{"compound": "Rb2MgCdF6", "space_group": "P4/mmm", "system": "Zn replacing Cd, on 1 of 4 sublattice sites", "method": "DD-r²SCANH", "calculated widest gap near the Fermi level [eV]": 10.22, "calculated gap between filled and empty levels [eV]": 10.22}
{"compound": "Ba2Zn2AsSbF2", "space_group": "P4mm", "system": "neutral Zn vacancy, 32-atom supercell", "method": "DFT-r2SCAN", "calculated widest gap near the Fermi level [eV]": 0.419, "calculated gap between filled and empty levels [eV]": 0.000}
{"compound": "orthorhombic CaGe2O5", "method": "DFT-PBEsol", "calculated widest gap near the Fermi level [eV]": 3.016, "calculated gap between filled and empty levels [eV]": 3.016}
{"compound": "InNbO4", "space_group": "P2/c", "system": "Ga replacing In, on 1 of 4 sublattice sites", "method": "DFT-HSE06", "calculated widest gap near the Fermi level [eV]": 4.782, "calculated gap between filled and empty levels [eV]": 4.782}
{"compound": "CaBi2HfO6", "space_group": "R3", "system": "Ge substituting for Bi (site 2 of 2), 1 in 6", "method": "HSEsol", "calculated widest gap near the Fermi level [eV]": 1.792, "calculated gap between filled and empty levels [eV]": 1.531, "net spin moment of the cell [μB]": 1, "largest spin moment on one atom [μB]": 0.356}
{"compound": "K4ThO4", "space_group": "C2/m", "system": "neutral O self-interstitial, 27-atom supercell", "method": "r²SCAN+rVV10", "calculated widest gap near the Fermi level [eV]": 1.608, "calculated gap between filled and empty levels [eV]": 0.000}
{"compound": "Cd3ZnSe2Te2", "space_group": "Pm", "method": "DFT-HSE06", "calculated widest gap near the Fermi level [eV]": 1.442, "calculated gap between filled and empty levels [eV]": 1.442}
{"compound": "SnZnS2", "system": "In replacing Zn in a sheet, on 1 of 8 sublattice sites", "method": "DFT-PBEsol", "calculated widest gap near the Fermi level [eV]": 0.824, "calculated gap between filled and empty levels [eV]": 0.166}
{"compound": "zincblende CdS", "space_group": "F-43m", "system": "Ge replacing Cd, on 1 of 16 sublattice sites", "observed": "undoped CdS (sphalerite, F-43m): band gap = 2.42 eV (298 K)", "method": "DFT-HSE06", "calculated widest gap near the Fermi level [eV]": 1.457, "calculated gap between filled and empty levels [eV]": 1.457}
{"compound": "GeSi3", "space_group": "P31m", "system": "neutral Ge vacancy (site 2 of 2), 72-atom cell", "method": "DFT-HSE06", "remark": "doubtful", "calculated widest gap near the Fermi level [eV]": 0.305}
{"compound": "HfSe3", "system": "neutral Hf vacancy in a sheet, 32-atom cell", "method": "DFT-r2SCAN", "calculated widest gap near the Fermi level [eV]": 0.220, "calculated gap between filled and empty levels [eV]": 0.000}
{"compound": "tetragonal scheelite BiVO4", "space_group": "I41/a", "system": "Zn substituting for Bi, 12.5% Zn", "method": "DFT-HSE06", "calculated widest gap near the Fermi level [eV]": 3.199, "calculated gap between filled and empty levels [eV]": 0.000}